{"formula": "Ru(dmbd)(CO)3 adsorbed on Ru(0001) precovered with 10.1 H per nm²", "case": "1.59 nm² cell, dmbd: 2,3-dimethylbutadiene", "xc": "rev-vdW-DF2", "remark": "the search may have missed a lower arrangement of the layer", "shortest bond from adsorbate Ru to surface Ru [Å]": 2.59, "shortest bond from adsorbate C to surface Ru [Å]": 2.04, "longest Ru-C bond length within the adsorbate [Å]": 2.32, "longest C-C bond length within the adsorbate [Å]": 1.51, "Ru-O bond length within the adsorbate [Å]": 2.28, "longest C-O bond length within the adsorbate [Å]": 1.24}
{"formula": "a-Al2O3/a-SiO2 interface with a nearby oxygen vacancy", "case": "5.9 Å into the amorphous SiO2 from interface 2, at a site bonded to 2 Si, Fermi level at the VBM of amorphous Al2O3, against O2 molecules", "xc": "DFT (r2SCAN)", "remark": "one site in one model; not converged with the cell's size; not checked against measurements", "formation energy (charge +2) [eV]": 3.37, "formation energy (charge +1) [eV]": 5.36}
{"formula": "cubic CaF2", "case": "Na on the Ca site, charge -1, atom: Ca with 8 F at 2.30 to 2.38 Å, 3.8 Å from the defect", "xc": "HSE06 ΔSCF on r2SCAN geometries", "remark": "such values missed their lab check, which had only other elements", "core-level Ca 2p binding-energy shift (relative to the perfect crystal) [eV]": -0.55}
{"formula": "W", "sg": "Im-3m, No. 229", "case": "under a constant hydrostatic pressure of 4 GPa, in tension along [100], other stresses relaxed, stress and strain counted from the hydrostatic state", "xc": "RPBE", "true tensile stress (at 15% tensile strain) [GPa]": 28.5, "true tensile stress (at 16.2% tensile strain) [GPa]": 28.2, "true tensile stress (at 17.5% tensile strain) [GPa]": 27.3}